{"formula": "Ti2Fe3Co8Si3", "sg": "P4/mmm", "xc": "r2SCAN", "G-modulus [GPa]": 120, "Young's modulus E [GPa]": 303}
{"formula": "Y5SnTe4", "sg": "I4/m", "xc": "r2SCAN+rVV10", "G-modulus [GPa]": 34, "Young's modulus E [GPa]": 87}
{"formula": "NaMgP", "sg": "P4/nmm", "xc": "r2SCAN", "G-modulus [GPa]": 25, "Young's modulus E [GPa]": 62}
{"formula": "Pt2Zn", "sg": "P2/m", "xc": "r2SCAN", "G-modulus [GPa]": 68, "Young's modulus E [GPa]": 184}
{"formula": "monoclinic barium bismuthate", "sg": "C2/m", "xc": "r2SCAN", "G-modulus [GPa]": 46, "Young's modulus E [GPa]": 123}
{"formula": "Y7GeVW7O32", "sg": "P1", "xc": "r2SCAN+U", "G-modulus [GPa]": 70, "Young's modulus E [GPa]": 182}
{"formula": "barium nickel boride Ba2Ni9B6", "sg": "R-3c", "xc": "r2SCAN", "G-modulus [GPa]": 51, "Young's modulus E [GPa]": 138}
{"formula": "LiBa4Lu3H6O6", "sg": "Im-3m", "xc": "r2SCAN", "G-modulus [GPa]": 56, "Young's modulus E [GPa]": 139}
{"formula": "yttrium actinium sulfide Y2AcS4", "sg": "Cmcm", "xc": "PBEsol", "G-modulus [GPa]": 37, "Young's modulus E [GPa]": 96}
{"formula": "Cu2GaO4", "sg": "I41/amd", "xc": "r2SCAN", "G-modulus [GPa]": 55, "Young's modulus E [GPa]": 151}
{"formula": "barium cerium oxide BaCe4O6", "sg": "Cmcm", "xc": "r2SCAN", "G-modulus [GPa]": 52, "Young's modulus E [GPa]": 132}
{"formula": "magnesium rhodium boride MgRh3B", "sg": "Pm-3m", "xc": "r2SCAN+rVV10", "G-modulus [GPa]": 109, "Young's modulus E [GPa]": 277}
{"formula": "AlB2-type MnB2", "sg": "P6/mmm", "xc": "r2SCAN", "G-modulus [GPa]": 165, "Young's modulus E [GPa]": 387}
{"formula": "yttrium copper oxide YCu4O8", "sg": "P-1", "xc": "r2SCAN", "G-modulus [GPa]": 38, "Young's modulus E [GPa]": 97}
{"formula": "molybdenum(III) oxide", "sg": "Pbcn", "xc": "r2SCAN+U", "G-modulus [GPa]": 61, "Young's modulus E [GPa]": 167}
{"formula": "Rh2Bi intermetallic", "sg": "Fm-3m", "xc": "r2SCAN", "G-modulus [GPa]": 39, "Young's modulus E [GPa]": 107}
{"formula": "Li4PtAg4Sn3 intermetallic", "sg": "P3m1", "xc": "r2SCAN", "G-modulus [GPa]": 23, "Young's modulus E [GPa]": 63}
{"formula": "calcium cadmium oxide Ca3Cd2O5", "sg": "C2/m", "xc": "r2SCAN+rVV10", "G-modulus [GPa]": 67, "Young's modulus E [GPa]": 171}
{"formula": "HoCoGa5 intermetallic", "sg": "P4/mmm", "xc": "r2SCAN", "G-modulus [GPa]": 62, "Young's modulus E [GPa]": 154}
{"formula": "molybdenum trioxide", "sg": "P2_12_12_1", "xc": "r2SCAN", "G-modulus [GPa]": 40, "Young's modulus E [GPa]": 89}
{"formula": "magnesium manganese oxide Mg10Mn3O16", "sg": "C2/m", "xc": "r2SCAN+U", "G-modulus [GPa]": 102, "Young's modulus E [GPa]": 246}
{"formula": "CsRbSc2O4", "sg": "P-6m2", "xc": "r2SCAN+rVV10", "G-modulus [GPa]": 61, "Young's modulus E [GPa]": 154}
{"formula": "potassium molybdenum oxide KMo2O4", "sg": "P-1", "xc": "r2SCAN", "G-modulus [GPa]": 47, "Young's modulus E [GPa]": 122}
{"formula": "cerium niobate", "sg": "C2/c", "xc": "r2SCAN", "G-modulus [GPa]": 47, "Young's modulus E [GPa]": 125}